Computed values

* CsKAgInCl6 in F-43m: DFT (LDA) (remark: doubtful: the cell and its end members may not have kept one structure) energy of mixing from Cs2AgInCl6 and K2AgInCl6 in the Fm-3m structure 0.842 meV/atom